Computed values

Q: What does LAK give for a (1 0 0)-oriented beta-AlGaO₃ surface (C2/m, monoclinic) (11.8 Å film)?
A: The valence band maximum below the vacuum level is 7.23 eV.

Task: estimate the HSE06@PBE result for a (1 1 0)-oriented HgNa₂O₂ surface (I4/mmm, tetragonal) (7.4 Å film).
Answer: calculated VBM–CBM gap 3.41 eV

Task: estimate the BLYP result for a (0 1 0)-oriented Si₄TiV surface (Amm2, orthorhombic) (7.0 Å film) (remark: doubtful: it includes the strain energy of another functional's geometry).
Answer: E_surf 1.20 J m-2

Q: What does GFN1-xTB (tight binding) give for P substituting for Si (site 3 of 3) in CSi7 (R3) (1 in 28)?
A: The density of states within about 0.4 eV of the Fermi energy is 0.251 states/eV per atom.